Computed values

r²SCAN with HSE06 band edges gives a-ZrO2 with a largely disordered Ir3Tl metal gate (remark: a learned potential made the glass; doubtful) a p-type SBH of 3.208 eV.

r²SCAN+rVV10 gives Pm-3m ScAl3(100)/Fm-3m LaBi(100) an interfacial work of separation of 1.34 J/m^2, a minimum atom–atom distance between film and substrate of 2.94 angstrom and a ΔΦ (ScAl3 relative to LaBi) of 0.69 eV.

r²SCAN+rVV10 gives a Li(110)/ZrO2-ended BaZrO3(001) (cubic perovskite type) stack (remark: this method failed a lab check: a work of adhesion's change between two substrates) an interfacial work of separation of 1.13 J/m^2, an interfacial work of adhesion (bounded above by 2γ of the metal) of 1.10 J/m^2 and a θ_c of 0 degrees.

r2SCAN gives the interface between BaGe6 and diamond(110) an interfacial energy per unit area (γ_int) of 3.51 J/m^2.

r2SCAN predicts that the interface between TaPd3 and Si(111) has an interfacial energy per unit area (γ_int) of -0.06 J/m^2.

r²SCAN+rVV10 predicts that the F-43m CuI(100)/F-43m InP(100) interface, coincidence cell 2 (remark: not checked against measurements) has a valence band discontinuity ΔE_v (positive if higher in CuI) of 1.20 eV and a conduction band discontinuity ΔE_c (positive if higher in CuI) of 1.68 eV.

r²SCAN+rVV10 with HSE06 band edges gives the Ia-3 Y2O3(110)/I23 Bi12SiO20(110) interface a valence band discontinuity ΔE_v (positive if higher in Y2O3) of -0.80 eV.

r²SCAN+rVV10 predicts that P21/c Ba3As14(010)/P42/mmc PtS(101) has an interfacial work of separation of 1.20 J/m^2, a minimum atom–atom distance between film and substrate of 2.39 angstrom and a potential step due to the interface dipole of -0.40 eV.

r²SCAN+rVV10 predicts that P63/mmc Co(10-11) on Imma MgB7(011) has a minimum atom–atom distance between film and substrate of 1.99 angstrom and a potential step due to the interface dipole of -0.14 eV.

r²SCAN+rVV10 with HSE06 band edges predicts that the Fm-3m GeTe(100)/P-43m Cu3TaTe4(100) interface has a valence band discontinuity ΔE_v (positive if higher in GeTe) of 0.96 eV and a conduction band discontinuity ΔE_c (positive if higher in GeTe) of -0.39 eV.

r2SCAN gives the interface between HfC and Si(111) an interfacial energy per unit area (γ_int) of 1.00 J/m^2.

r²SCAN+rVV10 with HSE06 band edges predicts that the HfSeS/WSe2 vdW heterojunction (remark: this method failed a lab check: barrier for holes) has a valence band discontinuity ΔE_v (positive if higher in WSe2) of 0.886 eV.

r²SCAN+rVV10 gives Fm-3m MgO(100)/P42/mnm IrO2(110) (remark: an idealized interface; this method failed its lab check) an inverse areal capacitance of the interface with ions free to relax of -3.6 m²/F and a relaxed-ion interfacial contribution to the equivalent oxide thickness of -1.2 angstrom.

r²SCAN+rVV10 gives I41/amd ThCl4(001)/P42/mbc PdSe(001) an interfacial work of separation of 0.48 J/m^2, a minimum atom–atom distance between film and substrate of 2.41 angstrom and a potential step due to the interface dipole of 0.18 eV.

r²SCAN with HSE06 band edges gives the interface between Pt3Si and Ge(001) an n-type SBH of 0.62 eV and a p-type SBH of 0.03 eV.

r²SCAN+rVV10 predicts that Fm-3m PtSn2(111) on R-3m MoB2(10-14) has an interfacial work of separation of 1.79 J/m^2, a minimum atom–atom distance between film and substrate of 2.44 angstrom and a ΔΦ (PtSn2 relative to MoB2) of -0.52 eV.

r²SCAN+rVV10 gives Pm-3m RuAl(100) on P63/mmc InGaO3(11-20) (remark: this method failed a lab check: work of separation) an interfacial work of separation of 2.73 J/m^2.

HSE06 with spin–orbit coupling predicts that the interface of In0.125Al0.875P0.8125Sb0.1875 with Ge (substrate: GaAs(110)) (remark: this method failed a lab check: barrier for electrons) has a conduction band discontinuity ΔE_c (positive if higher in Ge) of 0.066 eV.

r²SCAN+rVV10 with HSE06 band edges gives the ZrC(100)/1L-phosphorene junction (remark: this method failed a lab check: a barrier's change between two contacts, against spectra) an n-type SBH of 0.461 eV and a p-type SBH of 1.056 eV.

r2SCAN predicts that the interface between V2AlC and Ga2AsSb(110) has an interfacial energy per unit area (γ_int) of 0.81 J/m^2.

r²SCAN with HSE06 band edges gives the interface between NbZn3 and c-BN(001) (remark: this method failed its lab check) an n-type SBH of 3.21 eV and a p-type SBH of 2.57 eV.

r²SCAN+rVV10 predicts that I4/mmm Pt2Si(100)/Fm-3m CaTe(100) (remark: this method failed a lab check: work of separation) has an interfacial work of separation of 1.12 J/m^2.

HSE06 gives Ti3SiC2(0001)/4H-SiC(0001) contact with As replacing Si at the interface (3.05×10¹⁴ per cm²) (remark: the cell has a built-in field; a lone dopant may differ; an idealized interface; the same calculation in r2SCAN failed its lab check on Si and Ge) a Φ_Bn of 0.62 eV and a Schottky barrier height for holes of 2.51 eV.

dielectric-dependent PBE0 predicts that a-Al0.9Be0.1O0.88N0.38 on GaN (remark: a learned potential made the glass) has a theoretical band gap of the dielectric of 5.684 eV.

r²SCAN with HSE06 band edges gives the interface between W2B and InGaAs2(001) (remark: this method failed its lab check) an n-type SBH of 0.01 eV and a p-type SBH of 0.51 eV.

r2SCAN predicts that TaSi2 on Si(110), with segregated H has an interfacial energy per unit area (γ_int) of 1.50 J/m^2.

r²SCAN+rVV10 predicts that a Rh(001)/Ca-ended CaZrO3(010) (orthorhombic perovskite type) stack (remark: this method failed a lab check: a work of adhesion's change between two substrates) has an interfacial work of separation of 1.38 J/m^2, an interfacial work of adhesion (bounded above by 2γ of the metal) of 1.38 J/m^2 and a θ_c of 124 degrees.

r²SCAN with HSE06 band edges predicts that the interface between TiNi2Ga and 3C-SiC(001) (remark: this method failed its lab check) has an n-type SBH of 0.82 eV and a p-type SBH of 1.40 eV.

r²SCAN+rVV10 gives a Mo(110)/Pd2Si(0001) (Fe2P type) stack an interfacial work of separation of 3.66 J/m^2, an interfacial work of adhesion (bounded above by 2γ of the metal) of 3.66 J/m^2, a θ_c of 85 degrees and a vertical distance across the interface of 2.04 angstrom.

r2SCAN predicts that the interface between Rh2Si and Si(111), with Y segregation has an interfacial energy per unit area (γ_int) of -0.66 J/m^2.

r²SCAN+rVV10 gives Cmcm HfSi2(001)/R3m InGaZnO4(11-20) a minimum atom–atom distance between film and substrate of 1.75 angstrom and a potential step due to the interface dipole of 0.08 eV.

r²SCAN+rVV10 gives monolayer GaS on NiTe2 an unrelaxed separation energy per unit area of 0.235 J/m^2, an out-of-plane spacing between the 2D layer and the electrode of 3.561 angstrom, a WF of the contact of 4.653 eV and an E_vac(with sheet) − E_vac(without sheet) of -0.128 eV.